At the HSE06 level, a Re-for-Si substitution (Re_{Si}) in zinc blende Si0.5Ge0.5 (ordered-alloy cell, N↑ − N↓ equivalent to 1 μB with defect charge 0 and 0 μB with defect charge -1) (remark: such values missed their lab check) shows a relaxation energy (charge 0, from the geometry of charge -1) of 0.05 eV, a Huang Rhys factor (charge 0, from the geometry of charge -1) of 1.9, an effective phonon energy (charge 0, along the 0/-1 configuration coordinate) of 26 meV, a relaxation energy (charge -1, from the geometry of charge 0) of 0.05 eV, a Huang Rhys factor (charge -1, from the geometry of charge 0) of 1.9 and an effective phonon energy (charge -1, along the 0/-1 configuration coordinate) of 26 meV. At the HSE06 level, the C–Li complex (C_{N}–Li_{Al}) in wurtzite aluminium nitride (lowest-energy configuration for each charge state) (remark: the pair may not be bound; not checked against measurements) shows a change in formation energy at a hydrostatic volume change of -1.5% (charge -3, Fermi level at the valence band top) of 187 meV, a change in formation energy at a hydrostatic volume change of +1.5% (charge -3, Fermi level at the valence band top) of -201 meV, a change in formation energy at -2% biaxial strain in the (001) plane (charge -3, Fermi level at the valence band top) of 1110 meV, a change in formation energy at +2% biaxial strain in the (001) plane (charge -3, Fermi level at the valence band top) of -1211 meV, a change in formation energy at -1% strain under uniaxial stress along [100] (charge -3, Fermi level at the valence band top) of 213 meV and a change in formation energy at +1% strain under uniaxial stress along [100] (charge -3, Fermi level at the valence band top) of -221 meV. At the HSE06 on r²SCAN geometries level, an O atom (bonded to 3 In and 1 Zn; to 2 In and 2 Zn without the defect; 3.03 Å from the defect) at an O vacancy holding one H (charge -1; as H on metal; the missing O was bonded to 2 In and 1 Zn; nearest metals In at 1.6 Å, In at 1.8 Å, Zn at 2.2 Å, Zn at 2.6 Å and In at 3.4 Å) in amorphous InGaZnO4 of low density (5.24 g/cm³) (remark: such values missed their lab check; a learned potential made the glass; metals trap two of the electrons, and in HSE06 such forms are almost never as stable as charge +1) shows a quadrupole coupling C_Q of ¹⁷O of 2.34 MHz. At the HISS level, a single N-for-O substitution in amorphous-phase In2O3 (on a threefold-coordinated O site with In neighbors at 2.09, 2.10 and 2.17 Å in the pristine host) (remark: a learned potential made the glass; not checked against measurements, and a related check on crystals missed; a single hole may be bound too weakly; one site in one model) shows a transition level below conduction band (+1/0) of 1.70 eV, a transition level below conduction band (0/-1) of -0.19 eV, a transition level above valence band (+1/0) of 1.15 eV and a transition level above valence band (0/-1) of 3.05 eV. According to harmonic transition-state theory on rev-vdW-DF2, the reaction C2H4* → CH2CH* + H* on Si/Ti-terminated C54-TiSi2(131) (axes a < b < c) (remark: this method missed its lab check on barriers; the barrier may be too low, as DFT didn't follow the whole path) has a log10 of the forward rate constant in s⁻¹ (200 °C) of 5.6, a log10 of the forward rate constant in s⁻¹ (300 °C) of 7.0, a log10 of the forward rate constant in s⁻¹ (400 °C) of 8.0, a log10 of the backward rate constant in s⁻¹ (300 °C, per site at unit coverages) of 5.3 and a log10 of the reaction probability per collision from the gas (300 °C) of 0.0. At the r²SCAN-D4//ωB97X-D3(BJ) level, gaseous ZrCl2(NEtMe)⁻ (singlet, anion of: dichloro(ethylmethylamido)zirconium) shows an electronic energy of the triplet relative to the singlet of 0.00 eV. According to HISS, O interstitial in amorphous In-Ga-Zn-O (In:Ga:Zn = 2:3:1) (at a site where it relaxes in charge state 0 to a peroxide ion, with O–Ga bonds of 1.93 and 1.96 Å on one O and 2.00 and 2.07 Å on the other) (remark: a learned potential made the glass; not checked against measurements, and a related check on crystals missed; a single hole may be bound too weakly; one site in one model; includes a lasting rearrangement of the glass) has a transition level below conduction band (0/-1) of 0.72 eV, a transition level below conduction band (-1/-2) of 1.89 eV, a transition level above valence band (0/-1) of 2.92 eV and a transition level above valence band (-1/-2) of 1.75 eV. At the r²SCAN with HSE06 band edges level, interstitial Na (Na_{i}) in tetraboron carbide (space group Cm) (chemical potentials referenced to the elemental phases) (remark: a lower state may be missing; not checked against measurements) shows a formation energy with Fermi level in mid gap of 4.63 eV and a most stable charge with Fermi level in mid gap of 1 e. At the LAK with a full core hole on r²SCAN geometries level, an O atom (neighbours Zn at 2.00 Å (which has 4 O), In at 2.15 Å (5 O), In at 2.19 Å (5 O), In at 2.20 Å (6 O)) in amorphous In-Ga-Zn oxide (In:Ga:Zn = 3:1:2) (defect-free, quenched sample 2, 1 eV broadening, energy scale calibrated to ZnO's measured peak) (remark: not checked against measurements; a learned potential made the glass) shows a peak cross-section of the O K-edge absorption (1st of 2 peaks) of 1.33 Mb and a peak cross-section of the O K-edge absorption (2nd of 2 peaks) of 0.65 Mb. According to LAK on r²SCAN geometries, an O atom (bonded to 1 Ga and 3 Zn at 1.87 to 2.14 Å) in a-InGaZnO (In:Ga:Zn = 5:1:6) (defect-free, melt-quenched sample 3) (remark: such values missed their lab check; a learned potential made the glass; the sign means little, as η is near 1) has a quadrupole coupling C_Q of ¹⁷O of -4.24 MHz. At the PBEsol on r²SCAN geometries level, the silicon recoil atom in carborundum (space group P63mc) (4H stacking, struck atom on one of the non-equivalent sites with 4 C first neighbours, 0 K cell of 192 atoms, knock-on direction [-0.2 -0.8 1 0.35], tilted 54° from the vector to a bonded neighbour, Si atom 4.3 Å ahead along the recoil line and 0.7 Å off it, individual trajectory with 67.5 eV initial kinetic energy) (remark: not checked against measurements) shows a potential energy over the perfect crystal's (at the trajectory's highest frame) of 50.43 eV. At the CCSD(T)//PBE0-D3(BJ) level, the gas-phase reaction SbH2(NEtMe) → SbH3 + MeN=CHMe (remark: not checked against measurements) shows an activation enthalpy at 298 K (one step) of 263.3 kJ/mol. According to scalar-relativistic r²SCAN, a single gas-phase pair of neutral Si and Te atoms (lowest-energy electronic solution found) has an energy of the next electron configuration found above the lowest (0.4 Å apart) of 0.18 eV, an energy of the next electron configuration found above the lowest (0.45 Å apart) of 0.41 eV, an energy of the next electron configuration found above the lowest (0.5 Å apart) of 0.03 eV, an energy of the next electron configuration found above the lowest (0.6 Å apart) of 0.75 eV, an energy of the next electron configuration found above the lowest (0.8 Å apart) of 0.74 eV and an energy of the next electron configuration found above the lowest (0.9 Å apart) of 0.82 eV. According to DD-r²SCAN, Ag on Si's site in beta-Si3N4 (space group P63/m) (net spin 4 μB at charge +1 and 3 μB at charge 0) (remark: the spin is unsure; such barriers missed their lab check, and real ones can be far lower) has a Marcus capture barrier (hole capture at charge 0) of 0.02 eV. According to HSE06-D3//r²SCAN+rVV10, acetylacetone (enol) adsorbed on bare monoclinic HfO2(-111) (intact molecule, surface coverage 0.76 nm^-2) (remark: at best metastable, as a reacted form is lower in r2SCAN+rVV10) has an adsorption energy (negative if bound) of -2.23 eV. According to HISS + transition-state theory with a kT/h prefactor, regular Al-O bonding site near the all-amorphous interface of Al2O3 on InGaZnO4 (0.3 Å into the amorphous InGaZnO4 from interface 1, total charge 0, reaction: among the atoms of Al-O + HF, a step that breaks In-O, In-O, In-O, In-O, In-O, O-Al and O-H and forms In-F, In-O, In-O, In-O, In-O, O-Al and O-H) (remark: one path at one site in one model; a more direct path may be much lower; may include a change elsewhere in the stack; not checked against measurements) has a log10 of the zero-point-corrected forward rate per second (at 125 °C) of -11.1, a log10 of the zero-point-corrected forward rate per second (at 400 °C) of -1.0, a log10 of the zero-point-corrected reverse rate per second (at 125 °C) of -9.4 and a log10 of the zero-point-corrected reverse rate per second (at 400 °C) of 0.0. At the r2SCAN level, the Ge–O complex (Ge_{Si}–O_{i}) in low quartz (silicon(IV) oxide) (charge state 0) (remark: such values missed their lab check) shows an initial-state O 1s binding-energy shift from the perfect crystal (one atom 1.0 Å from the defect's centre) of 1.68 eV, an initial-state O 1s binding-energy shift from the perfect crystal (one atom 1.3 Å from the defect's centre) of 1.39 eV, an initial-state O 1s binding-energy shift from the perfect crystal (one atom 2.1 Å from the defect's centre) of 0.37 eV, an initial-state O 1s binding-energy shift from the perfect crystal (one atom 2.2 Å from the defect's centre) of 0.29 eV, an initial-state Si 2p binding-energy shift from the perfect crystal (one atom 2.5 Å from the defect's centre) of -0.05 eV and an initial-state O 1s binding-energy shift from the perfect crystal (one atom 2.8 Å from the defect's centre) of 0.28 eV. At the r²SCAN+rVV10 on rescaled r²SCAN geometries level, interstitial I (I_{i}) in elemental rhodium (space group Fm-3m) (preferred site, I from HI with H2 evolution) (remark: not checked against measurements; the small cell strains the interstitial, raising its energy) shows a solution energy (without zero-point energy) of 8.52 eV and a solution energy (with zero-point energy from r2SCAN) of 8.55 eV. At the r2SCAN level, a Si dangling bond (backed by three Si, a centre of the Pb family) near the interface of interface between SiO2 and Si(001) in model 2 (1.2 Å into the Si from interface 2, total charge 0, reaction: Si• + H2 → Si-H + H) (remark: one path at one site in one model; the released atom ends up bonded, not free; only H's modes are counted; the same calculation in HSE06 missed its lab check) shows a zero-point correction to the forward barrier (with hydrogen) of -0.085 eV, a zero-point correction to the forward barrier (with deuterium) of -0.060 eV, a zero-point correction to the reverse barrier (with hydrogen) of -0.098 eV, a zero-point correction to the reverse barrier (with deuterium) of -0.069 eV, a zero-point correction to the reaction energy (with hydrogen) of 0.012 eV and a zero-point correction to the reaction energy (with deuterium) of 0.009 eV. According to HSE06, a P interstitial (P_{i}) in zinc blende gallium monophosphide (charge 0, spin 1/2, about Cs symmetry, nucleus: P with 1 P at 2.10 Å and 3 Ga at 2.31 to 2.41 Å, 2.1 Å from the atom with the most spin) has a net spin on the atom (in its Voronoi cell) of 0.134 electrons, a net s spin on the atom (in its PAW sphere) of 0.002 electrons, a net p spin on the atom (in its PAW sphere) of 0.071 electrons and a net d spin on the atom (in its PAW sphere) of 0.003 electrons. According to r²SCAN+rVV10//rev-vdW-DF2, the splitting of MoO(OH)* into MoO* and OH* on the Mo3Si(110) surface with silicon as the outermost layer (remark: the same calculation in rev-vdW-DF2 missed its lab check) has an activation barrier from the adsorbed reactant of 0.83 eV. At the HSE06-D3(BJ)//r²SCAN+rVV10 level, the ligand transfer O* + Hacac → O-H* + acac*, which hands acac to a top Y atom (originally bonded to 5 O) on bare bixbyite Y2O3(111) (1.94 nm² cell) (remark: not checked against measurements) shows an adsorption energy before reaction (negative if bound) of -1.64 eV, a reaction energy (from the separated reactants to the product) of -2.66 eV and a reaction energy (from the separated reactants to the product, in the surface's lowest form found) of -3.21 eV. According to r²SCAN-D4/SMD//B3LYP-D4, the aqueous cleavage of the Si-O bond of SiF3-OGe(OH)3 (a cluster model of SiGe's oxide) by water (helped by H3PO4) (3 extra explicit H2O, [etchant] = 1 M, associative pathway) (remark: this method missed its lab check) has a Gibbs energy barrier at 25 °C (largest rise from the reactants or any minimum reached first) of 41.9 kJ/mol and a log10 of the Eyring rate per bond in s⁻¹ (25 °C, 1 mol/L of etchant) of 5.5. According to r²SCAN+rVV10//rev-vdW-DF2, the adsorbed Ta(NH)Br4 species on the N-terminated (10-11) facet of ε-phase TaN (remark: the same calculation in rev-vdW-DF2 missed its lab check) has a formation energy (against Ta(s), HBr(g), NH3(g) and H2(g)) of -9.51 eV. At the HSE06 on r²SCAN geometries level, a Ga atom (bonded to 4 O and 1 H; to 5 O without the defect; 1.93 Å from the defect) at an O vacancy holding one H (charge +1; as H on metal; the missing O was bonded to 3 Ga; nearest metals Ga at 1.8 Å, Ga at 2.0 Å, Ga at 2.9 Å, Ga at 3.0 Å and Ga at 3.4 Å) in amorphous form of Ga2O3 (remark: such values missed their lab check; a learned potential made the glass) shows a quadrupole coupling C_Q of ⁷¹Ga of 21.6 MHz. According to r²SCAN+rVV10, ZrCl4/a-Si2N2O (surface groups per nm²: 1.7 NH2, 3.4 OH, 3.4 NH) (intact molecule, surface coverage 0.85 nm^-2) (remark: one small patch, and a learned potential made the glass; the surface is metastable, as it has a lower form) has a deformation energy of the surface of 0.77 eV, a deformation energy of the adsorbate of 0.82 eV, an interaction energy of the deformed adsorbate and surface of -3.35 eV, a nonlocal dispersion term of the adsorption energy of -0.43 eV, a zero-point energy change on adsorption of 0.02 eV and a highest harmonic wavenumber of the adsorbate of 380 cm-1. At the r²SCAN+rVV10 level, a free-standing (110) slab of polar orthorhombic (Pca21) Hf0.5Zr0.5O2 with 8 cation layers (+3% in-plane biaxial strain, no adsorbates, polar axis along [001], Hf and Zr on alternating planes) (remark: not checked against measurements; the k-mesh can miss a band edge) shows an ionisation energy (mean of both faces) of 6.12 eV, an electron affinity (mean of both faces) of 1.94 eV and a calculated band gap (counting any surface states) of 4.2 eV. According to r2SCAN, iridium (space group Fm-3m) (pulled along [111] under a steady isostatic pressure of 8 GPa, otherwise free to deform, stress and strain zeroed after pressurization) has a transverse strain (along [1-10], at 1% tensile strain) of -0.2 %, a transverse strain (along [1-10], at 2.5% tensile strain) of -0.5 %, a transverse strain (along [1-10], at 5% tensile strain) of -0.9 % and a transverse strain (along [1-10], at 7.5% tensile strain) of -1.2 %. According to ωB97M-V/SMD//B3LYP-D4, the first transition state in the aqueous cleavage of the Si-H bond of SiH(SiH3)2-H (a cluster model of silicon) by HF2⁻ (2 further explicit waters, etchant at 1 mol/L, associative path; at this point: Si-F forms) has a Si-H Wiberg bond order (bond to the leaving group) of 0.85, an intrinsic atomic orbital charge on the central Si of 0.30 e, an intrinsic atomic orbital charge on the leaving H of -0.22 e and a Si-F Wiberg bond order (forming bond) of 0.13. According to RPBE-D3//r²SCAN+rVV10, CF3 adsorbed on Si(100)-(2×1), with one H on each dimer atom (coverage 0.85 per nm², reacted: split into CF2 (on Si) and F (on Si), 1 C-F bond opened) (remark: not checked against measurements; other products may be lower) has a reactive adsorption energy from the gas (negative if exothermic) of -1.45 eV. At the ωB97M-V//ωB97X-D3(BJ) level, the gas-phase electron-impact dissociative ionization e + InF(OH)2 → InF(OH)⁺ + OH + 2e (remark: not checked against measurements) shows a thermochemical threshold energy at 0 K of 11.79 eV. At the RPBE//rev-vdW-DF2 level, the elementary step Ni(cyclo[C(CHCH3)CHCHCHCH])(ads) → Ni(ads) + cyclo[C(CHCH3)CHCHCHCH](ads) on the Ni(111) surface shows an activation barrier from the adsorbed reactant of 0.39 eV.